Computed values

Calculations on Zn_Ge (next to 10 Mo) in monoclinic Mo₅Ge₃ (space group C2/c, monoclinic) (sublattice concentration 1/12) with hybrid DFT (HSE06) yield an electronic density of states near the Fermi level (within about 0.4 eV) of 0.416 states/eV per atom.
Calculations on SrCo2Sb2 (space group I4/mmm) with MACE-MPA-0 (machine-learned potential) (remark: doubtful: it relaxed to a cell whose proportions differ from the given one's by over 8%) yield a mean atomic volume of 21.3 Å³ per atom.
With DFT-PBEsol, we obtain for MnFe (space group R-3m) a magnetic moment per atom of 1.51 μB/atom.
Calculations on neutral V_Pt (site 2 of 5) in tetragonal Mg₃WPt₁₂ (space group P4/mmm, tetragonal) (32-atom supercell, referenced to the pure elements) with MS-PBEl (remark: doubtful: it includes the strain energy of another functional's geometry) yield an E_form of 2.02 eV.
With SevenNet-0 (machine-learned potential), we obtain for neutral V_Mg (site 3 of 3) in hexagonal Mg₇Sb (space group P6̄m2, hexagonal) (in the magnesium-rich limit, using a cell of 48 atoms) an E_form of 0.31 eV.
With r2SCAN+rVV10, we obtain for Ru_Nb in scheelite lanthanum orthoniobate (sublattice concentration 1/8) a total magnetic moment per cell of 1 Bohr magnetons and a maximum local spin moment of 0.518 Bohr magnetons.
With r2SCAN+D3(BJ), we obtain for neutral V_La in rhombohedral LaOH (space group R3̄m, rhombohedral) (cell size N_atoms = 24) a total magnetic moment per cell of 1 Bohr magnetons and a maximum local spin moment of 0.062 Bohr magnetons.
With r2SCAN+rVV10, we obtain for Li_Ti in osbornite (titanium(III) nitride) (sublattice concentration 1/16) a ΔE_sub of 1.49 eV.